Formula, Space group, Theory, Result
hexagonal GdPdAl, "P-62m, #189", PBEsol+SOC, "density of states within about 0.2 eV of the Fermi level 0.755 states/eV per atom; largest spin moment on one atom 6.769 μB; largest orbital moment on one atom, in size 0.046 μB"
GeTeF6, R-3, HSE, theoretical smallest direct gap 2.232 eV